Calculated properties

When the complex formed by a substitutional Si impurity at the Hf site and a substitutional W impurity at the Hf site in baddeleyite-type hafnium dioxide (spin state with total moment 1 μB for defect charge +1 and 2 μB for defect charge 0, metastable form of the defect at charge +1) is calculated with DFT-r2SCAN (remark: the host also self-traps holes; such energies were too low in their lab check), the vertical emission energy if radiative (hole capture at charge 0) is 1.85 eV and the vertical photoionization energy (hole release from charge +1) is 3.53 eV. We ran HISS on the complex formed by a substitutional Si impurity at the Al site and a H interstitial in α-aluminium oxide (spin-polarized, total moment 0 μB at charge state 0 and 1 μB at charge state -1) (remark: such values missed their lab check) and found that its vertical emission energy if radiative (electron capture at charge 0) is 0.29 eV, its vertical photoionization energy (electron release from charge -1) is 4.20 eV, its vertical emission energy if radiative (hole capture at charge -1) is 5.25 eV and its vertical photoionization energy (hole release from charge 0) is 9.15 eV. When Zn on In's site next to a vacancy of In in bixbyite In2O3 (Ia-3) (on the In site with 6 O neighbours at a mean 2.18 Å and the In site with 6 O neighbours at a mean 2.19 Å, net spin 4 μB at charge +2 and 3 μB at charge +1) is calculated with DFT-HSE06 (remark: the same atoms are lower as another defect; the spin is unsure; such energies were too low in their lab check), the vertical emission energy if radiative (electron capture at charge +2) is 1.10 eV. When a substitutional Co impurity at the Si site in beta-silicon carbide (spin-polarized, total moment 0 μB at charge state +1 and 1 μB at charge state 0) is calculated with HISS (remark: such values missed their lab check), the vertical emission energy if radiative (electron capture at charge +1) is 1.45 eV, the vertical photoionization energy (electron release from charge 0) is 2.08 eV, the vertical emission energy if radiative (hole capture at charge 0) is 0.68 eV and the vertical photoionization energy (hole release from charge +1) is 1.30 eV. We ran DFT-HSE06 on a substitutional Rh impurity at the Hf site in HZO (Pc) (spin-polarized, total moment 2 μB at charge state +1 and 1 μB at charge state 0) (remark: such energies were too low in their lab check) and found that its vertical emission energy if radiative (electron capture at charge +1) is 3.52 eV and its vertical photoionization energy (electron release from charge 0) is 5.43 eV. We ran HISS on a N interstitial in monoclinic zirconium oxide (P2_1/c) (spin state with total moment 1 μB for defect charge +4 and 0 μB for defect charge +3, metastable form of the defect at charge +4) (remark: one charge is never the lowest (negative U); such values missed their lab check) and found that its vertical emission energy if radiative (electron capture at charge +4) is 4.18 eV. We ran DFT-HSE06 on the complex formed by an Au substitutional and an O interstitial in silicon (spin-polarized, total moment 1 μB at charge state 0 and 0 μB at charge state -1) (remark: such energies were too low in their lab check) and found that its vertical emission energy if radiative (electron capture at charge 0) is 0.30 eV, its vertical photoionization energy (electron release from charge -1) is 0.56 eV, its vertical emission energy if radiative (hole capture at charge -1) is 0.58 eV and its vertical photoionization energy (hole release from charge 0) is 0.84 eV. When the complex formed by a substitutional Mn impurity at the Ga site and a substitutional S impurity at the N site in gallium(III) nitride (spin state with total moment 4 μB for defect charge +1 and 5 μB for defect charge 0, metastable form of the defect at charge +1) is calculated with DFT-r2SCAN (remark: such energies were too low in their lab check), the vertical emission energy if radiative (electron capture at charge +1) is 0.73 eV, the vertical photoionization energy (electron release from charge 0) is 1.94 eV, the vertical emission energy if radiative (hole capture at charge 0) is 0.43 eV and the vertical photoionization energy (hole release from charge +1) is 1.64 eV. We ran DFT-HSE06 on the complex formed by a Sn substitutional and a H interstitial in diamond (carbon) (spin-polarized, total moment 1 μB at charge state 0 and 0 μB at charge state -1) (remark: the pair isn't bound at some charges; such energies were too low in their lab check) and found that its vertical emission energy if radiative (electron capture at charge 0) is 1.18 eV, its vertical photoionization energy (electron release from charge -1) is 1.82 eV, its vertical emission energy if radiative (hole capture at charge -1) is 3.47 eV and its vertical photoionization energy (hole release from charge 0) is 4.12 eV. We ran DFT-r2SCAN on Rh on Ga's site in zinc-blende GaP (F-43m) (net spin 3 μB at charge -1 and 2 μB at charge -2) (remark: such energies were too low in their lab check) and found that its vertical emission energy if radiative (electron capture at charge -1) is 0.16 eV, its vertical photoionization energy (electron release from charge -2) is 0.51 eV, its vertical emission energy if radiative (hole capture at charge -2) is 1.33 eV and its vertical photoionization energy (hole release from charge -1) is 1.68 eV. We ran DFT-r2SCAN on a substitutional Rh impurity at the Ti site in rutile titania (spin-polarized, total moment 3 μB at charge state +2 and 2 μB at charge state +1) (remark: depends on the cell's size; such energies were too low in their lab check) and found that its vertical emission energy if radiative (electron capture at charge +2) is 1.52 eV. When Si on As's site next to a vacancy of Ga in zinc-blende GaAs (F-43m) (net spin 1 μB at charge -1 and 0 μB at charge -2) is calculated with DD-r²SCAN (remark: one charge is never the lowest (negative U); such values missed their lab check), the vertical emission energy if radiative (electron capture at charge -1) is 0.77 eV, the vertical photoionization energy (electron release from charge -2) is 0.97 eV, the vertical emission energy if radiative (hole capture at charge -2) is 0.38 eV and the vertical photoionization energy (hole release from charge -1) is 0.58 eV. When C on O's site in MgO (Fm-3m) (net spin 2 μB at charge 0 and 1 μB at charge -1) is calculated with DD-r²SCAN (remark: such values missed their lab check), the vertical emission energy if radiative (electron capture at charge 0) is 2.39 eV and the vertical photoionization energy (hole release from charge 0) is 6.23 eV. When an As vacancy defect in zinc-blende boron arsenide (spin-polarized, total moment 1 μB at charge state 0 and 0 μB at charge state -1) is calculated with DFT-HSE06 (remark: the same atoms are lower as another defect; the spin is unsure; may be a broken-symmetry spin state; such energies were too low in their lab check), the vertical emission energy if radiative (electron capture at charge 0) is 0.66 eV, the vertical photoionization energy (electron release from charge -1) is 0.79 eV, the vertical emission energy if radiative (hole capture at charge -1) is 1.04 eV and the vertical photoionization energy (hole release from charge 0) is 1.16 eV. We ran HISS on a substitutional Sb impurity at the N site in aluminum nitride (spin-polarized, total moment 2 μB at charge state +2 and 1 μB at charge state +1) (remark: the spin is unsure; such values missed their lab check) and found that its vertical emission energy if radiative (electron capture at charge +2) is 4.14 eV, its vertical photoionization energy (electron release from charge +1) is 5.57 eV, its vertical emission energy if radiative (hole capture at charge +1) is 1.05 eV and its vertical photoionization energy (hole release from charge +2) is 2.48 eV. We ran DFT-HSE06 on the complex formed by an O interstitial and an O interstitial in beta-silicon nitride (spin state with total moment 0 μB for defect charge 0 and 1 μB for defect charge -1, metastable form of the defect at charge -1) (remark: a lower electronic state was found; such energies were too low in their lab check) and found that its vertical emission energy if radiative (electron capture at charge 0) is 2.26 eV, its vertical photoionization energy (electron release from charge -1) is 4.99 eV, its vertical emission energy if radiative (hole capture at charge -1) is 0.78 eV and its vertical photoionization energy (hole release from charge 0) is 3.50 eV.